DFT results

* CaFe2Si2N in I4/mmm: PBEsol ΔEf -0.69 eV atom⁻¹
* SrLa2Al2 in Cmmm: PBEsol ΔEf -0.21 eV atom⁻¹
* Pb3GeS4 in R-3m: r²SCAN volume per atom 24.8 Å³ per atom
* Na2CaCl4 in C2/m: GW (G0W0 from r2SCAN) calculated band gap 8.29 eV
* chalcopyrite ZnGeSb2, (001)-plane biaxial strain: -1.5%: r²SCAN unit cell dimension a 6.027 angstrom, c-axis lattice parameter 12.33 angstrom, calculated density 5.658 g/cm3, average nearest-neighbor distance 2.621 angstrom, minimum distance from Ge to its nearest neighbors 2.648 angstrom, distance from Ge to its farthest first-shell neighbor 2.648 angstrom
* Ti4TaIr3 in I4/mmm: BLYP (remark: doubtful: it includes the strain energy of another functional's geometry) ΔEf -0.72 eV atom⁻¹
* SiGe4C in P3m1, ε = +2.25% along [1-100], all other strain components zero: LDA lowest ω_opt(Γ) (< 0 if imaginary) 68.55 cm^-1
* Nb5W3 in P4/mmm: PET-OMAD-S (machine-learned potential) lowest ω_opt(Γ) (< 0 if imaginary) 49.30 cm^-1